freestanding 6-cation-layer (100) slab cleaved from bulk C2/m β-Ga2O3, indexed on a 12.2 × 3.0 × 5.8 Å cell, 2×1 cell, with 2 HCl taken up on each face per 35 Å² cell by PBEsol on r2SCAN+rVV10 geometries (remark: not checked against measurements; sensitive to the arrangement of H) => magnitude of the difference between its faces' vacuum levels 0.00 eV
the reaction cyclo[C(CH2CH3)(Si)CHCHCHCH]* → (EtCp)* + Si* on Si-terminated NiSi2(111) by rev-vdW-DF2 (remark: this method missed its lab check) => activation barrier from the adsorbed reactant 0.85 eV
clean AlN(10-10) slab, surface N atom (bonded to H and 3 Al; level with the adsorbate-free surface's top heavy atom) beside reacted HF (split into F (on Al) and H (on N)), coverage 1.08 per nm² by HSE06 ΔSCF on r2SCAN+rVV10 geometries (remark: its lab check passed, but had no case like this; other products may be lower) => core-level N 1s binding energy (from the vacuum level of the adsorbate-free surface, calibrated to one measured line) 402.31 eV, core-level N 1s binding-energy shift (relative to the substrate's own line) 1.19 eV
alpha-quartz SiO2 (space group P3221), Mg on Si's site next to a vacancy of O, charge -1, spin 1/2, about C1 symmetry, nucleus: Si with 3 O at 1.61 to 1.62 Å, with the most spin by r2SCAN on HSE06 geometries => net spin on the atom (in its Voronoi cell) 0.646 electrons
amorphous 1:2:1 indium-gallium-zinc oxide, In atom (bonded to 6 O; 2.25 Å from the defect) at an O vacancy holding one H (charge -1; as H on metal; the missing O was bonded to 1 In, 2 Ga and 1 Zn; nearest metals Ga at 1.8 Å, In at 2.0 Å, In at 2.2 Å, Zn at 2.5 Å and In at 3.2 Å) by DFT (r2SCAN) (remark: such values missed their lab check, which had only other elements; a learned potential made the glass; the structure isn't a minimum in HSE06; metals trap two of the electrons, and in HSE06 such forms are almost never as stable as charge +1) => quadrupole coupling C_Q of ¹¹⁵In -132 MHz, field-gradient asymmetry η 0.53
diamond-cubic Ge (space group Fd-3m), interstitial As, charge -1, no free-carrier scattering, 1e20 defects/cm³ by r2SCAN + T-matrix and Boltzmann transport (remark: this method missed its lab check on dopants that give free carriers; rough, as an atom is too loosely held to be harmonic) => lattice thermal conductivity at 300 K (free paths limited by boundaries to 20 nm) 5.87 W/(m K), lattice thermal conductivity at 300 K (free paths limited by boundaries to 100 nm) 10.1 W/(m K), lattice thermal conductivity at 300 K (free paths limited by boundaries to 1000 nm) 15.3 W/(m K)
beryllium–potassium neutral-atom pair in isolation, lowest electronic state found, positive if the K end is positive by scalar-relativistic r2SCAN => dipole moment (2.2 Å apart) 7.00 D, dipole moment (2.4 Å apart) 7.27 D, dipole moment (2.6 Å apart) 3.01 D, dipole moment (2.8 Å apart) 3.42 D, dipole moment (3 Å apart) 3.69 D
amorphous InGaZnO4 with 6.9 OH per nm², MoO2Cl2 adsorbed on a full inhibitor layer of aniline (bound by aniline + OH* → C6H6N* + H2O; 4.3 per nm²), 1.16 nm² cell by transition-state theory on rev-vdW-DF2//r2SCAN+rVV10 (remark: not checked against measurements; one patch of a glass that a learned potential made; the slab has a lower form; with estimated vibrations) => log10 of the rate constant of molecular desorption in s⁻¹ (250 °C) 13.0
anatase polymorph of TiO2 with 2 O-site vacancies and substitution of 2 Ti by Sr per 8 formula units, lowest arrangement found, stress-free, space group P-1, the ideal anatase cell's axes a ≤ b by DFT-PBEsol (remark: the same calculation in PBEsol on the r2SCAN+rVV10 structure missed its lab check; the anatase cell is probably only metastable; the anatase cell is partly reconstructed) => optical permittivity along a 4.43, optical permittivity along b 4.13, optical permittivity along c 4.60
hydroxylated (-111) surface of monoclinic ZrO2, with 4.5 bridging OH groups per nm², reaction O-[C6H11]* + Ru(EtCp)2 → O-Ru(EtCp)* + [C6H11]EtCp* (Ru(EtCp)2 = bis(ethylcyclopentadienyl)ruthenium) at a full inhibitor layer of 3-hexyne (bound by hexyne + H* → C6H11*; 3.0 per nm²), 1.33 nm² cell, gas at 10 Pa by transition-state theory on optB88-vdW//r2SCAN+rVV10 (remark: not checked against measurements; from a constrained structure, not a true saddle; the final products' energy is unknown; with estimated vibrations) => log10 of the net rate per site in s⁻¹, ignoring competing reactions (150 °C) -86.2, log10 of the net rate per site in s⁻¹, ignoring competing reactions (250 °C) -70.1, log10 of the net rate per site in s⁻¹, ignoring competing reactions (350 °C) -59.1
bare Ru(0001), etch step CCl4(g) → CCl3 (on 2 Ru) + Cl (on 3 Ru), where the CCl3 is held only through its Cl, with no bond from its C to the surface (CCl4 breaking its C-Cl bond), 1.01 nm² cell by r2SCAN+rVV10 (remark: a far lower form of the product probably exists) => zero-point correction to the reaction energy (from the separated reactants to the product) -0.06 eV
periodic stack of TiO2 and SnO2 (100) layers sharing one rutile lattice, 3 and 3 cation planes in turn, stress-free, space group P2 by DD-PBE0 on r2SCAN+rVV10 geometries (remark: not checked against measurements) => calculated band gap 3.70 eV